1. amorphous InGaZnO4 with 6.9 OH per nm², O atom (bonded to C) of intact adsorbed CO, coverage 0.86 per nm²: r²SCAN on r²SCAN+rVV10 geometries (remark: one small patch, and a learned potential made the glass; the surface is metastable, as it has a lower form; at best metastable, as a reacted form is lower; a bond of the surface opens) ground-state q_Bader(O) -1.19 e, Bader charge on O in the core-hole state, including the charge of the hole -0.69 e, Bader electrons gained by the adsorbate upon core-hole creation (overestimates the charge transfer) 0.50